At the counterpoise-corrected MP2/CBS with CCSD(T) correction for pairs level, the calculated (HF)2(HCl)2(HBr) structure shows a share of the interaction beyond pairs of 37.8 % and a hold on the loosest molecule of 28.3 kJ/mol.